| Crystal | System | Functional | Remark | Thermochemical threshold energy at 0 K [eV] |
|---|---|---|---|---|
| gas-phase dissociative electron attachment e⁻ + Pt(OH)(hfac) → Pt(hfac)⁻ + OH | hfac: hexafluoroacetylacetonato | B2GP-PLYP-D3(BJ)//ωB97X-D3(BJ) | not checked against measurements; a ground state's spin is unsure | 1.38 |
| gas-phase dissociative electron attachment e⁻ + BMe2(hfac) → BMe(hfac)⁻ + CH3 | hfac: hexafluoroacetylacetonato | B2GP-PLYP-D3(BJ)//ωB97X-D3(BJ) | not checked against measurements | -0.14 |